At the RPBE level, a 2D sheet of Bi2MnTe4 (+3% biaxial strain in its plane) shows a CBM depth below vacuum of 4.3 eV.

At the optB86b-vdW level, a sheet of InGaS2 (-0.5% biaxial strain in its plane) (remark: doubtful) shows a CBM depth below vacuum of 4.7 eV.

According to DFT (PBE), a sheet of MoTe2 (+1.5% biaxial strain in its plane) has a CBM depth below vacuum of 4.0 eV.

At the DFT (PBEsol) level, a sheet of Mo2SSe3 (remark: doubtful) shows a CBM depth below vacuum of 3.7 eV.